DFT results

Compound, Space group, Case, Functional, Remark, Substitution energy E_sub [eV]
PtNi3Ge2Si2, Amm2, "Zn substituting for Ni (10-fold site), 1 in 12", PBE, -, 1.8
CuRh2Se4, I41/amd, "As substituting for Se, 1 in 16", PET-MAD-S 1.6 (machine-learned potential), -, 0.7
monoclinic BrPbS2Sb, C2/m, "chlorine-on-sulfur substitution (Cl_{S}) (4-fold site), sublattice concentration 1/12", PBE+D3, doubtful: it includes the strain energy of another functional's geometry, -0.2
layered CoLiO2, R-3m, "tin-on-cobalt substitution (Sn_{Co}), +2% biaxial strain in the (0001) plane, 1/13 doping", PBE, -, 0.2
cubic NNi2Zr4, Fd-3m, "tin-on-zirconium substitution (Sn_{Zr}) (6-fold site), sublattice concentration 1/16", PBEsol, -, -0.4
D024 HfPt3, P63/mmc, "Nb substituting for Hf (site 1 of 2), 1 in 8", PET-OMAD-S (machine-learned potential), -, 2.1
trigonal HfNbS4, P-3m1, "vanadium-on-niobium substitution, sublattice concentration 1/4", PET-OMat-S (machine-learned potential), doubtful: it includes the strain energy of another functional's geometry, 0.5
orthorhombic Hf3NZn, Cmcm, "oxygen-on-nitrogen substitution (O_{N}), sublattice concentration 1/6", r²SCAN+rVV10, -, -1.3
rhombohedral CIn2Te, R3m, "bismuth-on-tellurium substitution (Bi_{Te}), sublattice concentration 1/7", PET-MAD-S 1.6 (machine-learned potential), -, 1.4
rhombohedral Al3GaO6, R3, "tin-on-aluminum substitution (Sn_{Al}) (site 2 of 3), sublattice concentration 1/12", vdW-DF-cx, doubtful: it includes the strain energy of another functional's geometry, 6.8
trigonal HfS5SeSn2, P3m1, "chlorine-on-selenium substitution (Cl_{Se}), sublattice concentration 1/4", r2SCAN, doubtful: it includes the strain energy of another functional's geometry, -0.5
orthorhombic B2Mo5Si, Fmmm, "indium-on-silicon substitution (In_{Si}), sublattice concentration 1/4", PBEsol, -, 3.4
Cu2ZnSnSe4, I-42m, "V substituting for Sn, 1 in 4", PBE, -, -0.2
tetragonal AlCo2Ni, I4/mmm, "platinum-on-nickel substitution (Pt_{Ni}), sublattice concentration 1/8", PBEsol, -, -0.3
monoclinic BiSbSe2Te, Cm, "phosphorus-on-selenium substitution (P_{Se}) (site 1 of 4), sublattice concentration 1/12", r²SCAN+D3(BJ), -, 1.5
cubic OSSn, P213, "nitrogen-on-oxygen substitution (N_{O}), sublattice concentration 1/16", SevenNet-0 (machine-learned potential), -, 3.4
monoclinic PtSnTe4, P2/m, "gallium-on-tin substitution (Ga_{Sn}), sublattice concentration 1/4", PBE+D3(BJ), -, -0.1
trigonal Bi4SSe, P-3m1, "chlorine-on-sulfur substitution (Cl_{S}), sublattice concentration 1/6", PBE+D3(BJ), -, -0.9
monoclinic Al2AsGaInP3, Cm, "magnesium-on-aluminum substitution (Mg_{Al}) (next to 2 As and 2 P), sublattice concentration 1/12", SevenNet-0 (machine-learned potential), -, 0.6
SiGe, R-3m, "P substituting for Ge (next to 4 Ge), 1 in 16", PW91, doubtful: it includes the strain energy of another functional's geometry, 0.5
rock-salt HRb, -, "barium-on-rubidium substitution (Ba_{Rb}), sublattice concentration 1/27", r2SCAN, doubtful, 0.2
pyrite-type As2Pd, -, "selenium-on-arsenic substitution (Se_{As}), sublattice concentration 1/16", r2SCAN, -, -0.1
S8SnTi3, -, "scandium-on-titanium substitution (Sc_{Ti}) in a sheet, sublattice concentration 1/9", PBE, doubtful, -0.3
tetragonal O8ScSi2Ta, I-4m2, "antimony-on-silicon substitution (Sb_{Si}) (site 1 of 2), sublattice concentration 1/6", r2SCAN, -, 8.4